Calculated properties

Calculations on the (10-10) surface of NaBaPdH3 (space group P63/mmc) (ending in BaPdH over 2 H) with DFT-r2SCAN yield an empty surface states below conduction bottom of 0.34 eV and a tensile surface stress averaged over directions of 0.3 N/m.

With DFT-r2SCAN, we obtain for Bi₂IrO₆(100) (space group #7) (top layer half a plane of O, then Bi) a work function of 5.1 eV.

With r2SCAN+U+rVV10, we obtain for O1-NiO₂(0001) (space group #164) (top layer O, then Ni, from the bulk band edges) an electron affinity of 7.2 eV.

With DFT-r2SCAN, we obtain for B₆Yb(111) (space group #221) (top layer 3 B, then Yb) a work function of 4.7 eV. As measured, B6Yb (Pm-3m) has a work function of 3.13 eV (thermionic emission).

Calculations on Mn on the Ca site in ordered Sr₀.₂₅Ca₀.₇₅Te (space group #65) (site multiplicity 2, Wyckoff letter b, coordinates 0.5, 0, 0) with r2SCAN+rVV10 with HSE06 band edges yield a transition level above valence band (+1/0) of 0.05 eV and a transition level below conduction band (+1/0) of 2.26 eV.

With DFT-r2SCAN, we obtain for the (02-21) surface of Rb3H6TeO6Cl3 (space group R-3c) (ending in H over O, H (out of HCl), HO2 (out of RbHO2) and Te, from the bulk band edges) an ionization energy of 6.8 eV.

Calculations on a neutral Ti vacancy in TiMn2Pt (space group P4/mmm) (Ti-rich) with DFT-r2SCAN yield a unrelaxed formation energy of 2.39 eV and a change of net moment of 3.6 μB.

With r2SCAN+rVV10, we obtain for the (001) surface of Sb2S6O21 (space group P-1) (ending in O over O and S) a cleavage energy of 22.6 meV/Å² and a tensile surface stress averaged over directions of 0.1 N/m.

With DD-RSH-CAM, we obtain for a Ta-on-Ho antisite in HoO₄Ta (space group #15) (remark: 4f levels left out) a transition level above valence band (+2/+1) of 4.44 eV, a transition level below conduction band (+2/+1) of 2.53 eV, a transition level above valence band (+1/0) of 5.72 eV, a transition level below conduction band (+1/0) of 1.26 eV, a transition level above valence band (0/-1) of 5.90 eV and a transition level below conduction band (0/-1) of 1.08 eV.

Calculations on Ag₂CdS₂Se₂Sn(101) (space group #42) (top layer S, then CdSn and, on the other side, top layer Se₂S, then 2 Ag) with r2SCAN+rVV10 yield a mean surface energy of 0.56 J/m² and a mean tensile surface stress averaged over directions of 0.2 N/m.

With r2SCAN+rVV10, we obtain for Br₆NpRb (space group #12) a net magnetic moment of 0.0 μB/atom.

With DFT-r2SCAN, we obtain for RhSnZr(112̄1) (space group #189) (top layer 2 Rh, then 2 Zr and, on the other side, top layer Rh, then Sn) a mean surface energy of 1.34 J/m² and a mean tensile surface stress averaged over directions of 1.8 N/m.

Calculations on CuNi₃Si₂Sr₂(101̄0) (space group #156) (top layer half a plane of SrNiCu, then SrNi₂) with DFT-r2SCAN yield a work function of 3.1 eV.

With r2SCAN+rVV10 with HSE06 band edges, we obtain for a Na-on-Hg antisite in HgNa₄P₂ (space group #166) (defect formation energy minimized over growth conditions) (remark: further charges may be stable) a formation energy with Fermi level in mid gap of 1.21 eV.

With DFT-r2SCAN, we obtain for a vacancy of Si next to interstitial O in β-Si3N4 (space group P63/m) (remark: v_Si–O_i(-4) may not be converged; v_Si–O_i can rearrange into a lower defect) a transition level above valence band (-3/-4) of 2.84 eV.

With DFT-HSE06, we obtain for a La–La defect pair (La(Zr)–La(Hf)) in ordered Hf₀.₅Zr₀.₅O₂ (space group #7) (modeled as an ordered alloy) (remark: the host may rearrange around La_Hf–La_Zr(+1)) a net spin moment (charge +1) of 1 μB.